Sc5SbS4Te5 (space group P3m1); HSE06+D3(BJ); calculated band gap: 0.4 eV